First-principles data

Q: What does MS2 give for a neutral Te interstitial in ZrTaSe2Te2 (space group P-3m1) (24-atom cell)?
A: The electronic DOS in a window of about ±0.4 eV centered on the Fermi energy is 0.414 states/eV per atom.

Task: estimate the PBEsol result for neutral Vac_Al in Zr3W3Al2C4 (zirconium tungsten aluminum carbide) (space group P-3m1, No. 164) (cell size N_atoms = 48).
Answer: electronic DOS in a window of about ±0.4 eV centered on the Fermi energy 0.408 states/eV per atom